Relaxed structures from a DFT study of S on O's site near the interface of amorphous HfO2 on monolayer WS2

They can include metastable forms and reference structures, such as a clean host or a free molecule. Learned potentials proposed many of the starting structures, and made any amorphous part.

A periodic cell (H8Hf46O95S33W16, charge +2), relaxed in r2SCAN+rVV10:
198
Lattice="12.6808 0 0 0 10.9819 0 0 0 19.6542" pbc="T T T"
S 1.061 1.799 1.421
S 4.247 1.803 1.413
S 7.403 1.806 1.439
S 2.666 4.55 1.422
S 12.133 4.539 1.418
S 1.072 7.288 1.395
S 4.245 7.283 1.419
S 7.408 7.265 1.43
S 10.565 7.264 1.422
S 2.659 10.039 1.386
S 8.986 10.049 1.411
S 5.819 10.057 1.435
S 12.158 10.051 1.39
S 10.574 1.819 1.454
S 5.838 4.517 1.454
S 8.989 4.519 1.488
W 1.071 9.126 2.949
W 2.664 0.88 2.967
W 5.821 0.887 3.001
W 8.981 0.883 2.989
W 12.152 0.878 2.988
W 4.241 3.62 2.992
W 7.404 3.616 3.034
W 10.581 3.626 3.04
W 1.062 3.653 2.959
W 2.658 6.381 2.978
W 5.819 6.366 2.997
W 8.986 6.366 3.013
W 12.168 6.378 2.972
W 4.233 9.119 2.969
W 7.395 9.107 2.969
W 10.587 9.113 2.954
S 1.076 1.828 4.477
S 2.656 4.543 4.546
S 1.079 7.305 4.525
S 4.234 7.301 4.546
S 10.584 7.299 4.538
S 2.649 10.03 4.524
S 5.816 10.022 4.548
S 8.985 10.002 4.494
S 12.17 10.014 4.522
S 4.228 1.791 4.553
S 7.401 1.777 4.585
S 10.551 1.756 4.573
S 5.806 4.548 4.574
S 8.989 4.546 4.603
S 12.181 4.572 4.556
S 7.395 7.297 4.558
H 9.162 10.134 6.632
O 2.182 0.906 6.787
O 12.072 2.506 6.858
H 11.345 7.257 6.907
Hf 1.323 2.597 7.182
H 9.135 3.372 7.27
H 6.475 5.329 7.415
O 12.191 7.307 7.375
O 9.446 10.668 7.386
Hf 10.846 1.192 7.64
O 6.914 6.188 7.561
O 3.68 6.43 7.634
O 12.193 10.764 7.569
O 1.608 4.596 7.663
O 5.563 3.829 7.836
O 4.474 9.648 7.832
O 9.042 2.731 7.997
O 5.447 0.965 8.09
O 2.056 9.604 8.092
Hf 3.402 0.464 8.234
Hf 3.767 4.552 8.289
O 3.14 2.614 8.39
Hf 0.134 9.138 8.411
Hf 0.163 5.698 8.535
O 7.741 8.811 8.509
O 11.211 4.646 8.57
Hf 3.368 8.079 8.616
Hf 6.792 2.497 8.666
Hf 6.18 10.063 8.775
O 1.375 7.344 9.082
O 7.658 0.522 9.264
Hf 7.33 6.839 9.319
Hf 9.257 9.929 9.439
O 10.525 0.666 9.531
O 9.284 6.277 9.457
O 10.864 8.709 9.454
S 0.583 2.178 9.593
O 5.392 7.835 9.569
O 7.579 4.338 9.661
Hf 9.689 4.263 9.822
O 3.787 5.072 10.237
O 3.1 0.131 10.262
O 1.017 3.63 10.34
O 0.554 9.626 10.355
O 6.04 2.388 10.5
O 12.375 6.277 10.49
O 3.133 8.11 10.734
O 5.83 10.444 10.682
O 11.165 3.149 10.893
O 8.562 8.383 10.882
O 8.643 2.503 11.022
Hf 10.322 7.242 10.979
O 6.539 6.058 11.179
Hf 0.97 7.798 11.201
Hf 1.246 0.337 11.328
Hf 4.662 6.778 11.299
Hf 7.193 0.901 11.425
Hf 10.412 1.423 11.429
O 8.977 10.771 11.365
O 10.337 5.291 11.535
Hf 6.883 3.99 11.638
Hf 2.951 3.797 11.736
Hf 4.126 10.056 11.778
Hf 12.25 4.584 11.893
O 1.605 5.276 12.056
O 11.774 8.095 12.156
O 12.146 0.603 12.322
O 2.02 2.038 12.284
O 4.955 4.003 12.423
O 5.241 8.437 12.45
O 2.183 10.071 12.531
Hf 8.369 9.15 12.797
O 4.631 0.458 13.002
O 9.385 7.264 13.045
O 6.967 2.25 13.052
O 8.268 4.515 13.073
O 1.614 7.722 13.065
O 3.851 6.356 13.161
O 7.172 10.689 13.158
O 9.877 1.525 13.384
O 12.424 3.39 13.509
O 10.062 9.674 13.573
O 12.273 5.961 13.695
O 2.846 3.9 13.793
Hf 1.889 5.945 14.096
Hf 11.137 7.798 14.128
Hf 11.26 0.204 14.25
Hf 1.426 2.397 14.298
O 6.114 5.808 14.253
Hf 5.124 7.612 14.34
Hf 8.62 2.866 14.351
Hf 8.153 6.142 14.428
O 7.265 8.167 14.389
Hf 5.968 0.74 14.452
Hf 1.703 9.284 14.453
Hf 4.754 4.332 14.559
O 12.346 9.431 14.602
O 1.817 0.362 14.758
O 3.645 8.925 14.891
O 4.854 2.333 15.184
O 10.097 6.025 15.179
Hf 11.653 4.623 15.296
O 1.037 4.426 15.439
O 1.424 7.387 15.44
O 12.535 1.578 15.453
O 10.272 3.115 15.541
O 3.53 5.703 15.538
O 7.584 1.631 15.562
O 7.895 4.389 15.552
O 5.796 10.167 15.689
O 10.252 0.397 15.903
O 10.036 8.57 15.926
O 2.345 2.427 16.204
O 5.35 7.664 16.361
O 12.076 6.394 16.483
O 7.955 6.797 16.497
Hf 7.174 8.749 16.606
O 5.378 4.348 16.659
O 1.731 9.5 16.712
Hf 1.366 0.541 16.822
Hf 4.004 9.346 16.895
Hf 11.303 1.93 17.138
Hf 4.328 2.282 17.171
Hf 10.259 6.975 17.165
O 8.161 10.375 17.196
O 11.908 3.932 17.262
Hf 0.911 7.578 17.34
O 3.436 0.363 17.372
Hf 1.316 3.833 17.399
Hf 7.293 4.941 17.371
Hf 7.828 1.404 17.541
Hf 3.89 5.834 17.52
Hf 10.329 10.033 17.451
O 12.149 10.942 17.495
O 3.169 7.755 17.843
O 1.717 5.775 17.941
O 5.899 1.413 17.983
O 11.698 8.306 18.008
O 0.625 2.051 18.09
O 3.349 3.838 18.114
O 7.922 3.297 18.156
O 9.258 5.514 18.248
O 5.772 9.223 18.175
O 9.816 1.104 18.273
O 9.045 8.37 18.311
O 5.763 6.022 18.527
H 5.973 10.049 18.64
H 9.638 4.726 18.651
H 5.922 6.872 18.96
H 8.898 8.153 19.237

A periodic cell (H8Hf46O95S33W16, charge +1, net moment 1 μB), relaxed in r2SCAN+rVV10:
198
Lattice="12.6808 0 0 0 10.9819 0 0 0 19.6542" pbc="T T T"
S 4.442 1.221 1.435
S 7.603 1.222 1.433
S 1.286 6.73 1.449
S 10.782 6.704 1.443
S 1.262 1.199 1.475
S 10.786 1.223 1.452
S 2.849 3.964 1.494
S 6.009 3.963 1.455
S 9.209 3.957 1.466
S 12.363 3.972 1.473
S 4.413 6.717 1.498
S 7.609 6.706 1.451
S 6.018 9.441 1.479
S 2.859 9.467 1.473
S 9.192 9.466 1.49
S 12.375 9.452 1.451
W 2.895 0.319 3.032
W 6.021 0.302 3.008
W 9.195 0.331 3.014
W 12.318 0.279 3.023
W 1.264 3.04 3.02
W 4.446 3.016 3.031
W 7.603 3.048 3.005
W 10.768 3.02 3.038
W 2.83 5.812 3.045
W 6.034 5.797 3.024
W 9.188 5.797 3.014
W 12.395 5.844 3.016
W 1.268 8.533 3.031
W 4.437 8.546 3.046
W 7.59 8.517 3.027
W 10.794 8.524 3.008
S 1.232 1.164 4.543
S 9.189 9.441 4.546
S 4.483 1.204 4.594
S 7.595 1.225 4.575
S 10.741 1.198 4.605
S 2.87 3.97 4.594
S 6.033 3.961 4.58
S 9.181 3.969 4.58
S 12.357 4.013 4.561
S 1.276 6.732 4.618
S 4.449 6.708 4.594
S 7.616 6.704 4.589
S 10.769 6.709 4.573
S 12.359 9.431 4.58
S 2.854 9.464 4.599
S 6.032 9.461 4.598
Hf 1.197 2.884 6.633
H 9.03 10.039 6.678
O 2.812 1.812 6.812
O 12.036 2.453 6.989
H 11.326 7.208 7.049
H 9.023 3.407 7.189
H 6.299 5.454 7.39
O 9.227 10.701 7.354
O 12.017 10.673 7.409
Hf 10.714 1.133 7.534
O 1.619 4.619 7.541
O 12.186 7.33 7.473
O 6.699 6.317 7.568
O 3.634 6.564 7.652
O 4.374 9.723 7.837
O 5.296 3.847 7.854
O 8.941 2.81 7.953
O 1.952 9.743 8.015
Hf 3.236 0.466 8.219
O 5.242 1.061 8.248
Hf 3.602 4.73 8.289
Hf 0.006 9.159 8.43
O 11.124 4.828 8.488
O 7.609 8.949 8.522
Hf 6.655 2.607 8.679
Hf 0.184 5.656 8.733
Hf 3.292 8.179 8.706
Hf 6.041 10.18 8.861
O 1.356 7.438 9.137
S 1.362 2.134 9.168
O 7.546 0.676 9.25
Hf 7.221 7.001 9.291
O 9.163 6.428 9.444
O 10.747 8.866 9.434
Hf 9.136 10.063 9.448
O 10.503 0.774 9.458
O 2.815 2.931 9.553
O 7.465 4.459 9.583
O 5.292 8.017 9.622
Hf 9.615 4.398 9.726
O 3.685 5.425 10.163
O 3.127 0.134 10.264
O 0.874 4.449 10.262
O 0.511 9.749 10.338
O 5.964 2.557 10.523
O 12.156 6.591 10.482
O 11.2 3.275 10.723
O 3.082 8.238 10.848
O 5.817 10.592 10.778
O 8.473 8.577 10.883
O 8.606 2.693 10.971
Hf 10.223 7.39 10.986
O 6.54 6.263 11.149
Hf 1.203 0.502 11.268
Hf 10.368 1.616 11.346
Hf 0.899 7.926 11.261
O 8.916 10.968 11.339
Hf 7.142 1.098 11.437
Hf 4.63 6.87 11.425
Hf 2.67 4.108 11.492
O 10.227 5.391 11.476
Hf 6.801 4.201 11.59
Hf 12.17 4.8 11.804
Hf 4.073 10.167 11.817
O 1.517 5.728 12.1
O 12.081 0.768 12.224
O 1.808 2.312 12.156
O 11.661 8.321 12.162
O 4.85 4.481 12.273
O 5.273 8.598 12.469
O 2.114 10.332 12.544
Hf 8.291 9.355 12.799
O 4.56 0.606 13.028
O 6.86 2.489 13.018
O 9.306 7.456 13.033
O 8.162 4.733 13.052
O 1.493 8.016 13.135
O 7.157 10.939 13.193
O 9.834 1.773 13.308
O 3.773 6.663 13.307
O 12.342 3.636 13.45
O 9.979 9.901 13.56
O 2.742 4.138 13.651
O 12.174 6.209 13.709
Hf 1.796 6.197 14.123
Hf 11.069 8.028 14.115
Hf 11.193 0.444 14.193
Hf 1.355 2.658 14.223
Hf 8.546 3.083 14.306
O 6.03 6.071 14.265
Hf 5.884 0.949 14.448
Hf 8.077 6.349 14.426
Hf 5.103 7.914 14.396
O 7.242 8.396 14.435
Hf 4.622 4.605 14.47
Hf 1.618 9.548 14.478
O 12.261 9.682 14.604
O 1.752 0.623 14.733
O 3.558 9.152 14.909
O 4.779 2.596 15.096
O 10.014 6.243 15.186
Hf 11.568 4.847 15.266
O 12.466 1.825 15.405
O 0.948 4.642 15.396
O 7.521 1.852 15.527
O 10.194 3.331 15.5
O 7.836 4.592 15.528
O 1.334 7.638 15.478
O 3.381 5.824 15.586
O 5.728 10.313 15.623
O 10.192 0.617 15.85
O 9.964 8.778 15.907
O 2.29 2.687 16.154
O 5.264 7.863 16.434
O 11.994 6.599 16.515
O 7.875 6.993 16.502
O 5.309 4.566 16.613
Hf 7.109 8.959 16.648
O 1.65 9.752 16.73
Hf 1.309 0.802 16.793
Hf 3.909 9.579 16.913
Hf 11.238 2.155 17.098
Hf 4.266 2.562 17.094
O 11.84 4.143 17.229
Hf 10.167 7.179 17.161
O 8.1 10.607 17.154
O 3.372 0.615 17.318
Hf 1.252 4.069 17.363
Hf 7.223 5.132 17.352
Hf 0.823 7.804 17.355
Hf 10.268 10.251 17.391
O 12.079 0.201 17.465
Hf 7.764 1.629 17.503
Hf 3.825 6.061 17.525
O 5.818 1.622 17.892
O 1.639 5.999 17.938
O 3.079 7.985 17.866
O 11.585 8.541 18
O 0.582 2.288 18.071
O 3.284 4.071 18.099
O 9.748 1.345 18.227
O 7.835 3.497 18.163
O 8.909 8.579 18.25
O 5.671 9.598 18.151
O 9.18 5.706 18.253
O 5.715 6.136 18.541
H 5.839 10.499 18.475
H 9.556 4.931 18.689
H 5.901 6.875 19.131
H 8.8 8.513 19.207

A periodic cell (H8Hf46O95S33W16), relaxed in r2SCAN+rVV10:
198
Lattice="12.6808 0 0 0 10.9819 0 0 0 19.6542" pbc="T T T"
S 1.383 1.308 1.534
S 4.516 1.316 1.534
S 7.687 1.309 1.477
S 10.903 1.304 1.498
S 9.297 4.049 1.486
S 12.487 4.049 1.505
S 6.095 4.061 1.514
S 1.38 6.799 1.522
S 7.689 6.8 1.499
S 10.894 6.793 1.486
S 6.109 9.545 1.539
S 9.306 9.549 1.508
S 12.493 9.55 1.495
S 2.966 9.557 1.533
S 2.946 4.053 1.556
S 4.514 6.811 1.561
W 9.287 0.4 3.035
W 7.703 3.144 3.044
W 9.291 5.887 3.042
W 10.905 8.625 3.049
W 2.951 0.395 3.112
W 6.117 0.398 3.077
W 12.475 0.382 3.079
W 1.366 3.135 3.109
W 4.533 3.142 3.108
W 10.88 3.143 3.054
W 2.945 5.883 3.111
W 6.122 5.887 3.09
W 12.469 5.88 3.071
W 1.376 8.628 3.081
W 4.537 8.636 3.112
W 7.709 8.627 3.067
S 7.713 1.319 4.604
S 10.855 1.305 4.597
S 6.142 4.053 4.646
S 9.29 4.062 4.607
S 12.441 4.054 4.636
S 7.727 6.803 4.623
S 10.867 6.795 4.61
S 9.313 9.538 4.592
S 12.474 9.532 4.628
S 1.351 1.302 4.673
S 4.546 1.308 4.667
S 2.949 4.059 4.679
S 1.354 6.799 4.658
S 4.542 6.796 4.675
S 2.947 9.537 4.668
S 6.142 9.552 4.66
H 8.533 9.856 6.835
H 8.473 3.292 6.939
H 11.399 7.538 6.965
O 10.946 2.723 7.213
O 11.243 10.514 7.163
O 2.904 2.409 7.299
H 6.063 5.478 7.284
Hf 10.022 1.038 7.408
O 6.735 6.182 7.363
O 12.231 7.693 7.426
O 8.36 10.63 7.391
O 8.224 2.559 7.522
O 1.009 4.479 7.459
O 1.877 9.892 7.799
O 4.319 9.815 7.899
O 5.065 4.066 7.975
O 2.611 6.37 8.043
O 5.219 1.188 8.093
Hf 3.128 0.696 8.251
Hf 12.33 3.417 8.431
Hf 3.081 4.118 8.356
Hf 12.577 9.635 8.404
Hf 6.404 2.778 8.606
O 11.212 5.138 8.555
Hf 0.493 6.184 8.612
Hf 3.128 8.247 8.623
Hf 6.127 10.345 8.554
S 0.589 1.194 8.777
O 7.457 8.784 8.782
Hf 7.038 6.775 9.194
O 1.149 8.012 9.228
O 5.056 7.549 9.325
O 7.427 0.729 9.42
O 10.156 0.774 9.359
O 7.472 4.537 9.512
O 10.669 8.905 9.525
O 9.077 6.527 9.556
Hf 8.989 9.98 9.611
Hf 9.614 4.582 9.774
O 3.144 2.856 9.897
O 0.814 4.489 9.912
O 3.004 0.2 10.235
O 11.306 3.217 10.394
O 3.609 5.361 10.369
O 0.259 9.986 10.417
O 5.616 10.412 10.497
O 5.988 2.605 10.559
O 12.349 6.675 10.587
O 3.077 8.384 10.714
O 8.757 3.008 10.988
Hf 10.286 7.423 11.046
O 8.557 8.606 11.082
Hf 1.147 0.697 11.187
O 6.435 6.183 11.165
Hf 4.528 6.898 11.226
Hf 10.236 1.658 11.279
Hf 0.809 8.283 11.283
O 8.794 0.073 11.423
Hf 6.791 0.924 11.416
O 10.368 5.389 11.445
Hf 3.133 3.881 11.637
Hf 6.91 4.158 11.61
Hf 12.378 4.772 11.68
Hf 3.978 10.185 11.732
O 12.004 0.887 12.174
O 1.767 2.326 12.234
O 1.597 5.262 12.185
O 11.652 8.415 12.244
O 5.139 8.617 12.436
O 1.989 10.288 12.436
O 5.035 4.146 12.499
O 4.787 0.742 12.703
Hf 8.359 9.355 12.927
O 7.015 2.375 12.999
O 1.618 7.917 13.049
O 8.227 4.731 13.096
O 9.382 7.425 13.129
O 3.82 6.502 13.204
O 7.048 10.782 13.204
O 9.848 1.783 13.283
O 12.29 3.62 13.416
O 12.216 6.202 13.646
O 10.038 9.923 13.635
O 2.901 3.979 13.843
Hf 1.886 6.108 14.05
Hf 11.236 0.473 14.139
Hf 1.355 2.666 14.232
Hf 11.142 7.974 14.204
Hf 8.569 3.043 14.303
O 6.065 6.03 14.307
Hf 5.063 7.812 14.297
Hf 5.924 0.94 14.441
O 7.218 8.358 14.447
Hf 1.657 9.508 14.411
Hf 8.093 6.322 14.459
Hf 4.726 4.51 14.57
O 12.317 9.676 14.62
O 1.787 0.604 14.712
O 3.619 9.204 14.833
O 4.806 2.488 15.194
Hf 11.594 4.812 15.157
O 10.003 6.142 15.234
O 12.489 1.806 15.418
O 0.973 4.614 15.365
O 1.449 7.611 15.399
O 7.526 1.797 15.532
O 10.215 3.288 15.496
O 7.802 4.536 15.555
O 3.466 5.857 15.571
O 5.731 10.406 15.706
O 10.23 0.599 15.832
O 9.946 8.727 15.916
O 2.284 2.639 16.209
O 12.011 6.726 16.289
O 5.267 7.892 16.354
O 7.88 6.962 16.532
Hf 7.101 8.924 16.619
O 5.316 4.497 16.694
O 1.689 9.727 16.676
Hf 1.303 0.773 16.774
Hf 3.934 9.562 16.869
Hf 11.231 2.155 17.08
Hf 4.254 2.496 17.17
O 11.834 4.193 17.178
Hf 10.199 7.133 17.161
O 8.111 10.565 17.16
Hf 1.236 4.046 17.349
Hf 0.856 7.804 17.26
O 3.363 0.577 17.376
Hf 7.238 5.098 17.377
Hf 10.284 10.232 17.366
O 12.094 0.169 17.464
Hf 7.758 1.583 17.517
Hf 3.816 6.035 17.52
O 3.107 7.964 17.843
O 1.611 5.997 17.885
O 5.832 1.613 17.992
O 11.63 8.481 17.987
O 0.526 2.286 18.065
O 3.254 4.061 18.122
O 9.757 1.307 18.219
O 7.881 3.459 18.17
O 5.684 9.49 18.172
O 9.193 5.697 18.297
O 8.969 8.553 18.267
O 5.713 6.171 18.531
H 5.872 10.361 18.555
H 9.568 4.903 18.696
H 5.883 6.986 19.019
H 8.855 8.419 19.213

A periodic cell (H8Hf46O95S33W16, charge +4), relaxed in r2SCAN+rVV10:
198
Lattice="12.6808 0 0 0 10.9819 0 0 0 19.6542" pbc="T T T"
S 0.947 6.998 1.437
S 10.451 6.981 1.45
S 2.535 9.753 1.449
S 12.037 9.765 1.437
S 0.941 1.502 1.51
S 4.114 1.507 1.467
S 7.281 1.514 1.474
S 10.458 1.522 1.514
S 2.519 4.238 1.473
S 5.7 4.23 1.476
S 8.876 4.234 1.505
S 12.034 4.237 1.473
S 4.116 6.994 1.453
S 7.293 6.993 1.464
S 5.682 9.76 1.477
S 8.855 9.769 1.462
W 2.553 0.577 3.04
W 5.696 0.594 3.043
W 8.851 0.597 3.038
W 4.111 3.332 3.04
W 2.534 6.082 3.012
W 5.7 6.077 3.022
W 8.867 6.083 3.034
W 12.046 6.086 3.013
W 0.944 8.828 3.002
W 4.109 8.824 3.023
W 7.263 8.822 3.01
W 10.462 8.82 2.992
W 12.025 0.57 3.053
W 7.28 3.333 3.052
W 10.461 3.347 3.076
W 0.942 3.36 3.051
S 8.854 9.705 4.531
S 0.954 1.495 4.576
S 4.123 1.505 4.609
S 7.271 1.502 4.619
S 10.421 1.483 4.613
S 2.543 4.277 4.602
S 5.691 4.263 4.6
S 8.859 4.268 4.622
S 12.047 4.295 4.61
S 0.958 7 4.568
S 4.115 6.995 4.579
S 7.275 7.005 4.58
S 10.455 7.004 4.572
S 2.524 9.72 4.593
S 5.694 9.732 4.6
S 12.035 9.701 4.561
H 8.989 9.876 6.649
H 11.222 7.799 6.827
H 8.87 3.446 6.987
O 11.704 2.652 7.146
O 12.052 0.101 7.157
Hf 0.765 1.759 7.179
O 12.096 7.848 7.24
H 6.132 5.519 7.324
O 9.348 10.459 7.333
O 2.628 2.501 7.402
Hf 10.383 1.26 7.45
O 6.778 6.223 7.5
O 8.802 2.802 7.72
O 3.779 6.358 7.743
O 5.301 3.81 7.874
O 1.477 4.947 7.889
O 5.428 1.054 8.128
O 4.116 9.836 8.115
O 1.565 0.234 8.252
Hf 3.408 4.46 8.353
O 11.198 5.034 8.403
Hf 0.095 6.168 8.366
Hf 12.643 9.582 8.439
O 7.617 8.859 8.546
Hf 6.707 2.685 8.57
Hf 3.459 1.072 8.654
Hf 3.471 8.011 8.678
O 1.391 8.073 8.687
Hf 6.03 10.112 8.784
O 7.632 0.54 9.245
Hf 7.251 6.853 9.247
O 10.513 0.698 9.349
O 9.249 6.457 9.444
O 10.894 8.881 9.43
Hf 9.15 9.968 9.418
O 7.62 4.48 9.53
Hf 9.742 4.476 9.618
O 5.39 7.916 9.581
S 0.357 2.612 9.84
O 3.395 2.783 9.829
O 11.543 2.991 10.344
O 3.693 5.34 10.256
O 1.05 3.881 10.436
O 12.634 6.577 10.38
O 0.491 9.896 10.359
O 3.128 0.202 10.459
O 6.202 2.519 10.477
O 5.771 10.562 10.687
O 3.121 8.104 10.756
O 8.941 2.788 10.901
O 8.651 8.52 10.903
Hf 10.387 7.357 10.959
O 6.595 6.148 11.136
Hf 1.04 8.13 11.249
Hf 10.402 1.463 11.343
O 10.567 5.295 11.298
O 9.021 10.927 11.327
Hf 1.298 0.5 11.407
Hf 7.18 0.955 11.362
Hf 4.684 6.773 11.38
Hf 3.147 3.813 11.629
Hf 7.019 4.117 11.589
Hf 4.141 10.113 11.903
Hf 12.469 4.847 12.003
O 11.795 8.234 12.136
O 1.748 5.324 12.177
O 12.138 0.734 12.257
O 2.038 2.143 12.324
O 5.089 4.216 12.353
O 5.319 8.519 12.441
O 2.111 10.055 12.513
Hf 8.42 9.229 12.822
O 7.09 2.343 12.95
O 8.384 4.633 13.034
O 9.474 7.316 12.989
O 4.64 0.558 13.057
O 1.597 7.777 13.102
O 7.179 10.754 13.082
O 9.938 1.644 13.295
O 3.932 6.508 13.264
O 12.455 3.479 13.419
O 10.1 9.788 13.567
O 12.298 6.067 13.678
O 3.026 3.925 13.806
Hf 2.04 6.013 14.138
Hf 11.178 7.92 14.131
Hf 11.328 0.345 14.22
Hf 1.528 2.518 14.3
Hf 8.695 2.961 14.312
O 6.194 5.94 14.251
Hf 8.231 6.222 14.43
Hf 5.252 7.768 14.367
O 7.392 8.257 14.405
Hf 6.054 0.8 14.461
Hf 1.732 9.34 14.502
Hf 4.862 4.42 14.586
O 12.383 9.556 14.569
O 1.873 0.44 14.742
O 3.698 9.01 14.871
O 4.982 2.408 15.189
O 10.172 6.113 15.18
Hf 11.71 4.699 15.308
O 12.605 1.696 15.424
O 1.102 4.478 15.39
O 7.68 1.69 15.501
O 10.332 3.197 15.513
O 7.932 4.46 15.511
O 1.467 7.449 15.47
O 3.592 5.72 15.602
O 5.88 10.179 15.613
O 10.326 0.494 15.87
O 10.141 8.631 15.903
O 2.445 2.502 16.203
O 5.414 7.739 16.397
O 12.144 6.424 16.535
O 8.035 6.861 16.504
O 5.461 4.412 16.67
Hf 7.246 8.811 16.661
O 1.788 9.571 16.717
Hf 1.456 0.623 16.81
Hf 4.055 9.404 16.902
Hf 11.389 1.997 17.131
O 8.257 10.447 17.123
Hf 4.421 2.352 17.168
O 11.994 3.985 17.243
Hf 10.328 7.039 17.177
O 3.518 0.429 17.354
Hf 1.408 3.895 17.392
Hf 7.378 4.999 17.369
Hf 0.977 7.63 17.373
Hf 10.416 10.106 17.416
O 12.229 0.039 17.457
Hf 7.929 1.468 17.492
Hf 3.968 5.892 17.569
O 5.999 1.438 17.936
O 3.226 7.824 17.86
O 1.794 5.827 17.96
O 11.755 8.381 18.006
O 0.716 2.122 18.089
O 8.016 3.346 18.121
O 3.433 3.893 18.133
O 5.825 9.426 18.149
O 9.898 1.152 18.253
O 9.33 5.572 18.262
O 9.093 8.452 18.282
H 5.986 10.323 18.489
O 5.855 6.018 18.551
H 9.711 4.795 18.687
H 6.05 6.742 19.16
H 8.975 8.303 19.226

A periodic cell (H8Hf46O95S33W16, charge +2), relaxed in r2SCAN+rVV10:
198
Lattice="12.6808 0 0 0 10.9819 0 0 0 19.6542" pbc="T T T"
S 4.161 1.543 1.448
S 7.329 1.547 1.45
S 0.998 7.032 1.424
S 4.163 7.027 1.441
S 7.338 7.022 1.443
S 10.501 7.014 1.433
S 2.584 9.784 1.433
S 8.909 9.798 1.442
S 12.09 9.795 1.423
S 0.991 1.536 1.489
S 10.51 1.555 1.489
S 2.569 4.274 1.461
S 5.747 4.264 1.459
S 8.924 4.267 1.484
S 12.086 4.272 1.454
S 5.734 9.791 1.46
W 2.601 0.612 3.021
W 5.745 0.627 3.02
W 8.902 0.629 3.013
W 12.076 0.604 3.033
W 0.991 3.39 3.035
W 4.161 3.365 3.025
W 7.328 3.365 3.031
W 2.583 6.116 3.002
W 5.748 6.11 3.006
W 8.915 6.115 3.015
W 12.095 6.119 2.995
W 0.995 8.861 2.989
W 4.159 8.858 3.007
W 7.315 8.853 2.993
W 10.513 8.852 2.978
W 10.511 3.378 3.054
S 8.907 9.741 4.515
S 1.003 1.526 4.555
S 4.174 1.536 4.59
S 7.321 1.532 4.594
S 10.467 1.515 4.586
S 2.59 4.307 4.589
S 5.742 4.294 4.585
S 8.909 4.299 4.6
S 12.094 4.328 4.59
S 1.004 7.033 4.556
S 4.166 7.03 4.566
S 7.325 7.037 4.566
S 10.503 7.034 4.555
S 12.086 9.738 4.554
S 2.576 9.756 4.577
S 5.745 9.767 4.58
H 8.992 10.004 6.639
H 11.208 7.733 6.938
O 11.79 2.653 6.968
H 8.799 3.513 7.045
Hf 0.825 1.716 7.215
O 12.021 0.099 7.267
O 2.703 2.46 7.319
O 12.11 7.757 7.288
O 9.293 10.62 7.318
H 6.227 5.487 7.39
Hf 10.416 1.363 7.464
O 6.855 6.216 7.534
O 3.825 6.316 7.642
O 8.742 2.772 7.674
O 5.376 3.803 7.828
O 1.5 4.882 7.87
O 1.672 0.039 8.034
O 4.143 9.713 8.148
O 5.365 1.031 8.171
Hf 3.462 4.422 8.286
Hf 0.098 6.056 8.398
Hf 0.053 9.536 8.417
O 11.195 4.912 8.503
O 7.618 8.905 8.536
Hf 6.711 2.644 8.626
Hf 3.407 1.067 8.701
Hf 3.526 7.891 8.719
O 1.433 7.953 8.738
Hf 6.009 10.111 8.833
O 7.588 0.588 9.246
Hf 7.314 6.887 9.278
O 10.403 0.874 9.37
O 9.307 6.498 9.422
O 10.896 8.999 9.393
Hf 9.134 10.071 9.408
O 7.66 4.451 9.59
O 5.42 7.842 9.63
S 0.69 2.208 9.714
O 3.509 2.854 9.784
Hf 9.777 4.497 9.811
O 3.642 5.415 10.166
O 0.56 9.861 10.328
O 1.006 3.666 10.406
O 12.625 6.522 10.38
O 3.142 0.163 10.482
O 6.117 2.519 10.514
O 5.818 10.542 10.742
O 11.178 3.318 10.845
O 3.164 8.079 10.82
Hf 10.374 7.476 10.931
O 8.609 8.551 10.874
O 8.682 2.623 11.018
O 6.666 6.15 11.163
Hf 1.072 8.063 11.22
O 9.021 10.919 11.334
Hf 7.237 1.03 11.404
Hf 10.459 1.56 11.352
O 10.492 5.532 11.428
Hf 4.719 6.66 11.42
Hf 1.295 0.454 11.473
Hf 3.039 3.818 11.542
Hf 6.978 4.107 11.598
Hf 12.364 4.712 11.873
Hf 4.157 10.025 11.874
O 1.667 5.286 12.09
O 11.813 8.257 12.125
O 12.129 0.691 12.312
O 2.056 2.106 12.342
O 4.999 4.379 12.257
O 5.362 8.453 12.451
O 2.139 9.973 12.524
Hf 8.383 9.263 12.803
O 6.936 2.394 13.043
O 8.372 4.617 13.038
O 9.424 7.373 13.006
O 4.574 0.424 13.132
O 1.546 7.736 13.098
O 7.204 10.824 13.135
O 9.914 1.641 13.324
O 3.872 6.514 13.299
O 12.457 3.482 13.469
O 10.072 9.782 13.568
O 12.28 6.041 13.679
O 2.977 3.93 13.761
Hf 1.951 5.968 14.084
Hf 11.168 7.885 14.096
Hf 11.282 0.312 14.222
O 6.165 5.928 14.235
Hf 1.492 2.51 14.291
Hf 8.656 2.947 14.319
Hf 8.207 6.23 14.409
Hf 5.211 7.753 14.371
O 7.353 8.272 14.422
Hf 5.99 0.803 14.462
Hf 1.707 9.305 14.486
Hf 4.8 4.43 14.555
O 12.357 9.52 14.592
O 1.824 0.413 14.731
O 3.672 8.995 14.895
O 4.917 2.421 15.18
O 10.141 6.107 15.164
Hf 11.691 4.686 15.266
O 12.574 1.671 15.438
O 1.081 4.465 15.409
O 7.64 1.695 15.533
O 10.297 3.195 15.525
O 7.92 4.468 15.513
O 1.472 7.418 15.463
O 3.533 5.674 15.6
O 5.848 10.184 15.648
O 10.285 0.484 15.888
O 10.104 8.631 15.908
O 2.405 2.483 16.202
O 5.389 7.717 16.407
O 12.121 6.419 16.509
O 8.006 6.861 16.496
Hf 7.218 8.812 16.636
O 5.432 4.415 16.657
O 1.757 9.555 16.722
Hf 1.409 0.605 16.794
Hf 4.027 9.397 16.904
Hf 11.351 1.997 17.124
Hf 4.378 2.348 17.156
O 11.962 3.982 17.241
Hf 10.306 7.029 17.151
O 8.218 10.438 17.177
Hf 0.952 7.612 17.35
O 3.48 0.42 17.351
Hf 1.367 3.885 17.388
Hf 7.342 5.001 17.352
Hf 10.383 10.093 17.417
O 12.192 0.028 17.476
Hf 7.891 1.469 17.505
Hf 3.936 5.88 17.548
O 5.954 1.444 17.947
O 3.2 7.809 17.864
O 1.762 5.814 17.971
O 11.737 8.362 18.003
O 0.683 2.11 18.09
O 7.963 3.354 18.138
O 3.405 3.882 18.132
O 5.796 9.393 18.16
O 9.862 1.171 18.264
O 9.305 5.57 18.252
O 9.085 8.429 18.291
H 5.969 10.29 18.495
H 9.687 4.776 18.644
O 5.821 6.023 18.553
H 6.001 6.819 19.068
H 8.975 8.239 19.228
